Simulation summary

compound; symmetry; case; theory; result
ordered PbSe0.8Te0.2 (001) surface; I4/mmm, #139; d_slab = 15.4 Å; HISS; calculated Eg 0.85 eV
thortveitite (Sc2Si2O7); C2/m, #12; point defect Te_{Sc}, on 1 of 8 sublattice sites; r2SCAN+rVV10; "net spin magnetisation per cell 1 μ_B; maximum local spin moment 0.291 μ_B"